First-principles data

Q: What does r²SCAN+rVV10 give for ReCl6 [No. 148]?
A: The DOS(EF) (with SOC) is 0.48 per eV per atom.